{"formula": "rhombohedral Y3ScP4", "sg": "R-3m", "xc": "r²SCANh", "V/N [Å3/atom]": 21.8}